First-principles data

Q: What does DFT (r2SCAN) give for the (101) surface of AlGa4La5 (P4/mmm) (10.9 Å slab)?
A: The near-Fermi-level density of states (DOS, window half-width ≈ 0.2 eV) is 0.695 states/eV per atom.

Task: estimate the PET-OMat-S (machine-learned potential) result for the (101) surface of CuHfGe2 (P4/nmm) (10.4 Å slab).
Answer: γ_surf 1.41 J m⁻²

Q: What does DFT (PBEsol) give for Ga substituting for Au in ScCo4Au (F-43m) (1 in 4)?
A: The near-Fermi-level density of states (DOS, window half-width ≈ 0.4 eV) is 1.239 states/eV per atom, the spin polarization P close to the Fermi level is -65.27 % and the largest atomic spin magnetic moment is 1.388 μB.

Task: estimate the TASK result for a (100)-cut slab of Ir2SrSi2 (with a thickness of about 8 Å, orientation given in the ordered crystal's own axes).
Answer: workfunction 3.36 eV

Q: What does GW (G0W0@r2SCAN) give for a F-for-O substitution (site 3 of 3) in Pb2NaO6I (P2_1/c) (1 out of 24)?
A: The theoretical maximum gap around the Fermi energy is 2.191 eV and the theoretical E_LUMO − E_HOMO is 2.191 eV.

Task: estimate the GW (G0W0@HSE06) result for a neutral Hf antisite on the Ti site (site 1 of 2) in Ti3HfO8 (Immm) (36-site supercell).
Answer: theoretical maximum gap around the Fermi energy 4.010 eV and theoretical E_LUMO − E_HOMO 4.010 eV

Task: estimate the hybrid DFT (HSE06) result for IrPd3Ca6Sr4 (P1).
Answer: theoretical band gap 0.00 eV

Q: What does DFT (r2SCAN) give for the (100) surface of NpOS (P4/nmm) (7.5 Å slab)?
A: The electron affinity (EA) is 4.36 eV.

Q: What does DFT-LDA give for Sc4SeS3 (P63/mmc)?
A: The near-Fermi-level density of states (DOS, window half-width ≈ 0.4 eV) is 0.476 states/eV per atom.

Q: What does HSEsol give for AgMg7Si4 (Cm) (dopant pair: middle) (remark: doubtful: it includes the strain energy of another functional's geometry)?
A: The energy change ΔE on forming the pair from isolated defects is 0.649 eV.

Task: estimate the DFT (r2SCAN) result for Ag5Sc (F-43m).
Answer: near-Fermi-level density of states (DOS, window half-width ≈ 0.4 eV) 0.539 states/eV per atom

Q: What does TM give for the (100) surface of BPSe4 (I-4) (5.6 Å slab)?
A: The electron affinity (EA) is 4.09 eV.

Task: estimate the PET-OMat-S (machine-learned potential) result for a Ti-for-Ta substitution (site 1 of 2) in 6R-TaS2 (1 out of 8) (remark: doubtful: it includes the strain energy of another functional's geometry).
Answer: ΔE_sub -0.89 eV

Q: What does r2SCAN+rVV10 give for the (10-10) surface of SnAg3 (P6_3/mmc) (10.3 Å slab) (remark: doubtful)?
A: The workfunction is 4.40 eV.

Task: estimate the SevenNet-l3i5 (machine-learned potential) result for the (010) surface of Al2InNiIr2Ti3 (Amm2) (6.2 Å slab).
Answer: γ_surf 2.16 J m⁻²

Q: What does DFT-LDA give for the (110) surface of Mg2SeTe (P4/mmm) (14.3 Å slab) (remark: doubtful: it includes the strain energy of another functional's geometry)?
A: The γ_surf is 0.34 J m⁻².